## NbVO5 in Pnma
mBEEF results
remark: doubtful: it includes the strain energy of another functional's geometry
energy of formation: -2.77 eV/atom

## Fe2Co3Ga in C2/m
HSE06 results
energy of formation: -0.30 eV/atom

## Ga2PSb in C2/m
HSE06 results
remark: doubtful: it includes the strain energy of another functional's geometry
energy of formation: 0.01 eV/atom

## Cu8Pt3 in C2/m
optPBE-vdW results
remark: doubtful: it includes the strain energy of another functional's geometry
energy of formation: -0.11 eV/atom

## Nb2Se3 in P3m1
rMS-RPBEl results
remark: doubtful: it includes the strain energy of another functional's geometry
energy of formation: -0.74 eV/atom

## Cs2AgNbS4 in Fddd
HSE06 results
energy of formation: -1.17 eV/atom

## Cu2CoGeO5 in C2/m
r2SCAN results
energy of formation: -1.16 eV/atom

## BaSb2Ga2O7 in R32
LDA results
remark: doubtful: it includes the strain energy of another functional's geometry
energy of formation: -2.12 eV/atom